## vanadium dibromide (VBr$_2$) (space group C2/m)
rev-vdW-DF2 results
remark: open d shells are described poorly without a U; only collinear orders in a small cell were searched
net magnetic moment per formula unit: 0.00 μB
largest atomic moment: 2.60 μB

## thermal atomic layer deposition of CoAl on the Al/Co-terminated CoAl(110) surface using Co(Me-amd)2 followed by Al(C$_2$H$_5$)$_3$, doses: 10 Pa for 2 s then 100 Pa for 10 s, with 5 s purges, Me-amd: N,N'-dimethylacetamidinate
a mean-field microkinetic model on optB88-vdW//rev-vdW-DF2 (worse than guessing on published processes) results
remark: this model missed its lab check; the model has no sink for the precursor's carbon, so any that stays limits growth; no growth of CoAl, with solid AlN favoured; that may be false, as this functional puts deposition too far uphill; the co-reactant alone keeps depositing its own metal; not yet steady
net Al growth per cycle (300 °C): 0.12 atoms/nm²
net Co growth per cycle (300 °C): 0.00 atoms/nm²

## gas-phase reaction Ti(iPr)(NMe2)3 → TiH(NMe2)3 + propene
ωB97M(2)//PBE0-D3(BJ) results
remark: not checked against measurements
activation enthalpy at 298 K (one step): 145.6 kJ/mol

## zirconium(IV) oxide (ZrO$_2$) (space group Pca2$_1$), gold at an interstitial site
HSE06 results
remark: a lower state may be missing; the carriers may be the host's own; a charge may not be stable; a further charge may be stable; this method missed its lab check
highest stable charge: 4 e